compound  case  theory  remark  electrostatic potential offset of layer 5 relative to layer 4 (averaged over each layer's atoms, layers labelled from the bottom) [mV]  upward e⁻ transfer (layer 4 → layer 5) [×10¹² cm⁻²]  electrostatic potential offset of layer 6 relative to layer 5 (averaged over each layer's atoms, layers labelled from the bottom) [mV]  upward e⁻ transfer (layer 5 → layer 6) [×10¹² cm⁻²]
a 6-layer stack of WSe2 in AbA BcB AbA BcB CaC BcB stacking  sites lettered from the bottom, anions in capitals  r2SCAN+rVV10  not checked against measurements  -48.1  1.47  38.9  -1.37